Simulation summary

O vacancy with extra H and F, near the a-Al₂O₃/a-InGaZnO₄ interface, within non-crystalline InGaZnO₄, 1.5 Å from interface no. 1
functional: r²SCAN
remark: one site in one model; this method missed its lab check
O-H bond length (charge state +2): 0.999 Å
harmonic O-H stretch wavenumber (charge state +2): 2967 cm-1
anharmonic O-H stretch wavenumber (charge state +2): 2488 cm-1
harmonic O-D stretch wavenumber (charge state +2): 2160 cm-1
anharmonic O-D stretch wavenumber (charge state +2): 1917 cm-1